Simulation summary

crystal & symmetry & case & functional & result & experiment \\
\hline
Hf2Nb4CN5 & P3m1 & - & PET-MAD-S 1.6 (machine-learned potential) & lowest optical phonon frequency at Γ (imaginary shown as negative) 75.82 1/cm & - \\
Nb2GaAl3 & R-3m & - & MACE-MPA-0 (machine-learned potential) & lowest optical phonon frequency at Γ (imaginary shown as negative) 88.61 1/cm & - \\
YRh & P63/mmc & - & HSE06 & lowest optical phonon frequency at Γ (imaginary shown as negative) 120.4 1/cm & - \\
tetragonal CrNi$_5$ & No. 123 & - & MACE-MPA-0 (machine-learned potential) & lowest optical phonon frequency at Γ (imaginary shown as negative) 106.4 1/cm & - \\
tetragonal Mg$_3$SeTe$_2$ & No. 119 & - & LDA & lowest optical phonon frequency at Γ (imaginary shown as negative) 45.99 1/cm & - \\
hexagonal Na$_3$Ba$_3$P$_2$Sb & No. 189 & - & PET-OMat-S (machine-learned potential) & lowest optical phonon frequency at Γ (imaginary shown as negative) 53.08 1/cm & - \\
rhombohedral Cs$_2$Rb$_2$BeAsP & No. 160 & +0.75% (0001) biaxial strain & PBEsol & lowest optical phonon frequency at Γ (imaginary shown as negative) 31.77 1/cm & - \\
cubic Cs$_2$SiCl$_6$ & No. 225 & - & AM05 & lowest optical phonon frequency at Γ (imaginary shown as negative) 42.01 1/cm & - \\
monoclinic PNO & No. 9 & - & HSE06 & lowest optical phonon frequency at Γ (imaginary shown as negative) 212.8 1/cm & - \\
trigonal PtZn$_2$ & No. 164 & - & HISS & lowest optical phonon frequency at Γ (imaginary shown as negative) 88.85 1/cm & - \\
CaIrO3-type magnesium metasilicate & - & -1% strain applied along the [010] axis & PBEsol & lowest optical phonon frequency at Γ (imaginary shown as negative) 216.5 1/cm; κ$_l$,avg (300 K) 17.59 W m⁻¹ K⁻¹; isotropic average of the lattice thermal conductivity tensor at room temperature in the absence of isotopic disorder 17.92 W m⁻¹ K⁻¹ & unstrained MgSiO3 (enstatite, Pbca): thermal conductivity 4.34 W/(m K) (293 K) \\
Ag2Si & R-3m & - & HSE06 & lowest optical phonon frequency at Γ (imaginary shown as negative) 44.54 1/cm & - \\
rhombohedral Zr$_2$GaC & No. 166 & - & PBEsol & lowest optical phonon frequency at Γ (imaginary shown as negative) 122.4 1/cm; phonon resistivity ρ$_{ph}$ perpendicular to c at room temperature 15.74 micro-ohm cm; c-axis electron-phonon resistivity at room temperature 50.83 micro-ohm cm; λ$_{ep}$ 0.320; mean free path of electrons at room temperature 8.706 nm & - \\
orthorhombic Lu$_2$AlSi$_2$ & No. 71 & - & HSE06 & lowest optical phonon frequency at Γ (imaginary shown as negative) 97.39 1/cm & - \\
rhombohedral Cd$_8$S$_6$SeTe & No. 160 & - & r2SCAN & lowest optical phonon frequency at Γ (imaginary shown as negative) 16.98 1/cm & - \\
ScInSe2O6F2 & Pm & - & SevenNet-0 (machine-learned potential) & lowest optical phonon frequency at Γ (imaginary shown as negative) 54.98 1/cm & - \\